Calculated properties

| compound | space group | theory | main component V_zz of the EFG tensor at Si [×10²¹ V/m²] | main component V_zz of the EFG tensor at Se [×10²¹ V/m²] | (V_xx − V_yy)/V_zz at the Se site |
|---|---|---|---|---|---|
| Y4SiSe3 | Pm-3m, No. 221 | r2SCAN | 0.00 | 2.87 | 0.00 |